Task: estimate the PBE0-D3(BJ)//ωB97X-D3(BJ) result for the gas-phase dissociation SiMe(NEt2) → Si(NEt2) + CH3 (remark: not checked against measurements).
Answer: BDE at 0 K 2.97 eV

Q: What does CCSD(T)//ωB97X-D3(BJ) give for CoCl(CO) → Co(CO) + Cl (gas phase) (remark: not checked against measurements)?
A: The BDE at 0 K is 4.64 eV.

Task: estimate the ωB97M-V//ωB97X-D3(BJ) result for Be(OH)<sub>2</sub>(g) dissociating to Be(OH)(g) and OH(g) (remark: not checked against measurements).
Answer: BDE at 0 K 5.96 eV

Q: What does PBE0-D3(BJ)//ωB97X-D3(BJ) give for the gas-phase dissociation IrCp(CO)(OH2) → IrCp(CO) + H2O (remark: not checked against measurements; a ground state's spin is unsure)?
A: The BDE at 0 K is 0.80 eV.

Task: estimate the CCSD(T)//ωB97X-D3(BJ) result for Te(SH)<sub>2</sub>(g) dissociating to Te(SH)(g) and SH(g) (remark: not checked against measurements).
Answer: BDE at 0 K 2.14 eV

Q: What does PBE0-D3(BJ)//ωB97X-D3(BJ) give for the gas-phase dissociation NiF(dmap) → NiF + dmap (dmap: 1-dimethylamino-2-propoxo) (remark: not checked against measurements)?
A: The BDE at 0 K is 4.54 eV.

Q: What does ωB97M-V//ωB97X-D3(BJ) give for the gas-phase dissociation Co(SiH3)(CO)4 → Co(CO)4 + SiH3 (remark: not checked against measurements; the double hybrid and the other functionals disagree)?
A: The BDE at 0 K is 2.31 eV.

Task: estimate the r²SCAN-D4//ωB97X-D3(BJ) result for PH<sub>2</sub>(CF<sub>3</sub>) → PH(CF<sub>3</sub>) + H (gas phase) (remark: not checked against measurements).
Answer: BDE at 0 K 3.36 eV